Simulation summary

Q: What does optB88-vdW//rev-vdW-DF2 give for the reaction Rh(acac)(CO)2* → Rh(CH3C(O)CHC(CH2)O)(CO)2* + H* on Rh(111) precovered with 10.2 H per nm² (1.57 nm² cell, acac: acetylacetonate) (remark: the same calculation in rev-vdW-DF2 missed its lab check on clean surfaces' barriers)?
A: The activation barrier from the adsorbed reactant is 0.56 eV, the energy of the transition state relative to the gas-phase reactant is -2.40 eV and the energy of the transition state less that on the clean surface, both relative to the gas is 0.44 eV.